{"formula": "KMgP", "sg": "P4/nmm, No. 129", "case": "neutral interstitial P, periodic cell with 24 atoms", "xc": "LDA", "remark": "doubtful", "net spin moment of the cell [μB]": 0.100, "largest spin moment on one atom [μB]": 0.013}
{"formula": "Cu2CoSiS4", "sg": "I-42m, No. 121", "xc": "PBE", "remark": "not the ground state", "density of states within about 0.4 eV of the Fermi level [states/eV per atom]": 0.393, "spin polarisation near the Fermi level [%]": -45.67, "largest spin moment on one atom [μB]": 2.121}
{"formula": "zirconium dioxide", "case": "(100)-oriented slab, film thickness ~7 Å", "xc": "PBEsol", "electron affinity [eV]": 2.5}
{"formula": "Al3AsSb2", "sg": "Imm2, No. 44", "case": "(010) slab, 19.1 Å thick", "xc": "PBE+D3", "ionization potential [eV]": 4.8}
{"formula": "ordered Ga0.6Al0.4Sb", "sg": "I-4m2, No. 119", "case": "(100) slab, 6.6 Å thick", "xc": "PBE+D3(BJ)", "remark": "doubtful: it includes the strain energy of another functional's geometry", "surface energy [J/m²]": 0.7}
{"formula": "PbCdSSe", "sg": "P63mc", "case": "(10-10) surface, 7.1 Å film", "xc": "GLLB-SC", "calculated smallest direct gap [eV]": 2.893}
{"formula": "BaMoS4", "sg": "I41/a, No. 88", "case": "(001) slab, 16.2 Å thick", "xc": "PBEsol", "electron affinity [eV]": 4.7}
{"formula": "modified-fluorite ruthenium(IV) oxide", "case": "(110) slab, 6.8 Å thick", "xc": "PBEsol", "work function [eV]": 4.9, "measured": "RuO2 (P42/mnm): work function 4.9 eV"}
{"formula": "NbTi3O8", "sg": "P2/m, No. 10", "case": "neutral O-site vacancy (site 3 of 4), periodic cell with 24 atoms", "xc": "GFN1-xTB (tight binding)", "density of states within about 0.4 eV of the Fermi level [states/eV per atom]": 0.527}
{"formula": "clausthalite (lead(II) selenide)", "case": "(001) slab, 9.3 Å thick", "xc": "SevenNet-l3i5 (machine-learned potential)", "surface energy [J/m²]": 0.2}
{"formula": "Hf2Ta3Nb3C8", "sg": "P1, No. 1", "xc": "r2SCAN", "density of states within about 0.4 eV of the Fermi level [states/eV per atom]": 0.295}
{"formula": "In2AlSb2As", "sg": "P3m1, No. 156", "case": "(11-20) slab, 11.1 Å thick", "xc": "PBEsol", "ionization potential [eV]": 4.8}
{"formula": "CrCo2Si", "sg": "Fm-3m, No. 225", "case": "Mn substituting for Cr, substituted fraction x = 1/8", "xc": "r2SCAN", "density of states within about 0.4 eV of the Fermi level [states/eV per atom]": 0.417, "spin polarisation near the Fermi level [%]": 96.77, "net spin moment of the cell [μB]": 33, "largest spin moment on one atom [μB]": 3.202}
{"formula": "fluorite-type cobalt disilicide", "sg": "Fm-3m, No. 225", "case": "(111) slab, 15.3 Å thick", "xc": "vdW-DF-cx", "work function [eV]": 5.2, "measured": "CoSi2 (Fm-3m): work function 4.4 eV"}
{"formula": "GeSiO4", "sg": "C2221", "case": "(110) surface, 5.1 Å film", "xc": "PW91", "calculated band gap [eV]": 4.2}
{"formula": "Pd2In2Bi", "sg": "P3m1, No. 156", "xc": "r2SCAN+rVV10", "density of states within about 0.4 eV of the Fermi level [states/eV per atom]": 0.403}